compound, symmetry, system, theory, remark, isotropic hf interaction constant a of ⁶⁹Ga [MHz], Ga-69 dipolar hyperfine constant A_dip (A∥ = A_iso + 2A_dip) [MHz]
GaN (gallium(III) nitride), -, "complex formed by Cd at the Ga position and Ca at the Ga position (Cd_Ga–Ca_Ga), charge +1, spin 3/2, about C1 symmetry, nucleus: Ga with 4 N at 1.92 to 1.96 Å, 1.96 Å from the atom with the most spin, the higher in isotropic coupling's size of 2 such", PBEsol on HSE06 geometries, a state with opposed spins is lower; the ground state is unsure; the isotropic part lacks core polarization, -19.7, 0.74
β-Ga2O3, C2/m, "Sn on Ga's site next to a vacancy of Ga, charge -1, spin 1/2, on the Ga site with 4 O at a mean 1.84 Å and the Ga site with 4 O at a mean 1.84 Å, about Cs symmetry, nucleus: Ga with 6 O at 1.93 to 2.11 Å, 1.99 Å from the atom with the most spin, mean of 2 alike", DFT-HSE06, this charge is never the stable one; the isotropic part lacks core polarization, -83.7, -0.75